We ran GGA-PBEsol on BaSrO4 in Cmmm, orthorhombic (biaxial ε_∥ = -1%, (100) plane) (remark: doubtful: two programs disagree under PBEsol) and found that its static dielectric constant κ is 22.
When pyrite-type SiO2 is calculated with r²SCAN+D4, the static dielectric constant κ is 14. As measured, SiO2 (amorphous, vitreous silica) has a static permittivity of 3.8 (293 K).
When Cs2NaAlF6 in Fm-3m, cubic is calculated with GGA-PBEsol, the static dielectric constant κ is 7.
When CuAlS2 in P63/mmc is calculated with GGA-PBEsol, the static dielectric constant κ is 10. Experimentally, CuAlS2 (I-42d) has a static permittivity of 7.
We ran GGA-PBEsol on Ba2CN2Br2 in C2/m (-1.5% biaxial strain in the (001) plane, other dimensions held) and found that its static dielectric constant κ is 8.
When Ba2In2O5 in I-42m, tetragonal is calculated with GGA-PBEsol, the static dielectric constant κ is 16.
When MgZnCuInS4 in I-4, tetragonal is calculated with LDA (remark: doubtful), the static dielectric constant κ is 10.
We ran GGA-PBEsol on NaAgBr2 in R-3m, rhombohedral and found that its static dielectric constant κ is 9.
When GaAl3SbAs3 in Pmm2, orthorhombic is calculated with GGA-PBEsol (remark: doubtful), the static dielectric constant κ is 13.
When CsNO3 in Pmmn, orthorhombic (biaxial ε_∥ = +2%, (100) plane) is calculated with GGA-PBEsol, the static dielectric constant κ is 7. In experiments on unstrained CsNO3 (P31), the static permittivity is 8.3 (along c, 298 K, at 0.5 MHz).
We ran GGA-PBEsol on RbLiZnO2 in P3m1 and found that its static dielectric constant κ is 11.
When BeMg3Te4 in P-43m, cubic is calculated with GGA-PBEsol, the static dielectric constant κ is 8.
We ran r²SCAN on CaSc2Se4 in I422, tetragonal (lattice fixed to that of CaAl2Se4) and found that its static dielectric constant κ is 15.
When MgPb2SnS4 in C2/m, monoclinic is calculated with GGA-PBEsol (remark: doubtful), the static dielectric constant κ is 74.
When CdZnGeSe4 in I-4, tetragonal (under uniaxial strain of +2.4% in the [100] direction) is calculated with GGA-PBEsol (remark: doubtful), the static dielectric constant κ is 12.
We ran GGA-PBEsol on Al3P2As in Imm2 and found that its static dielectric constant κ is 11.
We ran GGA-PBEsol on RbLi2AsBr6 in R-3, rhombohedral and found that its static dielectric constant κ is 10.
When HfZrGe2O8 in I-4m2, tetragonal (biaxial ε_∥ = +1.5%, (100) plane) is calculated with r²SCAN, the static dielectric constant κ is 15.
We ran GGA-PBEsol on K2Tl2Se3S in Fmm2, orthorhombic (remark: doubtful) and found that its static dielectric constant κ is 13.
We ran GGA-PBEsol on Ga3BP4 in Amm2, orthorhombic (remark: doubtful) and found that its static dielectric constant κ is 13.
When RbNaZn2As2 in P-3m1, trigonal (lattice fixed to that of RbNaZn2P2) is calculated with GGA-PBEsol (remark: doubtful), the static dielectric constant κ is 15.
When LiAg2Al3O6 in C2/m, monoclinic is calculated with r²SCAN, the static dielectric constant κ is 10.
We ran GGA-PBEsol on B-type Sc2O3 (+1.5% strain along [001], no Poisson relaxation) and found that its static dielectric constant κ is 26. When unstrained Sc2O3 (bixbyite, Ia-3) is measured, the static permittivity is 14.
When Cs3Rb3H3BrCl2 in Cm, monoclinic is calculated with r²SCAN+D3(BJ)-ATM, the static dielectric constant κ is 6.
We ran LDA on YClBr2 in C2/m, monoclinic and found that its static dielectric constant κ is 6.
When Na2H2SSe in Pm, monoclinic is calculated with GGA-PBEsol, the static dielectric constant κ is 9.
We ran GGA-PBEsol on KYIn2Cl6 in R3, rhombohedral and found that its static dielectric constant κ is 12.
We ran SG4 on Rb2SeBr4 in I4/mmm, tetragonal (biaxial ε_∥ = -1%, (110) plane) and found that its static dielectric constant κ is 7.
We ran GGA-PBEsol on ZnAlBSe4 in I-4, tetragonal and found that its static dielectric constant κ is 9.
We ran GGA-PBEsol on Ga4AlP3As2 in R3m, rhombohedral (biaxial ε_∥ = -3%, (10-10) plane) (remark: doubtful) and found that its static dielectric constant κ is 13.
We ran r²SCAN on Cs2HOCl in P2_1/m, monoclinic and found that its static dielectric constant κ is 7.
We ran r²SCAN on ScAgSeTe in R-3m (at 1.5 GPa) and found that its static dielectric constant κ is 24.